Calculated properties

[PBE0] SrPbHfTiO6 (space group Pmmm) (remark: doubtful: it includes the strain energy of another functional's geometry): mixing energy relative to Sr2HfTiO6 and Pb2HfTiO6 in the P4/mmm structure = -0.472 meV per atom